Computed values

Q: What does r²SCAN+rVV10 give for cubic Al(111) on top of orthorhombic Pd7Se4(010), lattice match 4?
A: The W_sep is 2.86 J/m^2, the minimum interfacial distance is 2.35 angstrom and the work function difference (Al minus Pd7Se4) is -0.702 eV.

Task: estimate the r2SCAN result for the Cr/AlGaSb2(110) metal-semiconductor junction.
Answer: interfacial energy σ 1.68 J/m^2